Simulation summary

formula	space group	system	method	result
ordered Hf0.25Ti0.75Si2	C222	+2% biaxial strain parallel to (001), zero out-of-plane strain	DFT (LDA)	density of electronic states g(E) within roughly 0.4 eV on either side of the Fermi level 0.366 states/eV per atom
Nb2WVS8	P3m1	-	rSCAN	density of electronic states g(E) within roughly 0.4 eV on either side of the Fermi level 0.399 states/eV per atom; DOS spin polarization near EF -0.57 %; maximum atom-resolved spin moment 1.036 μB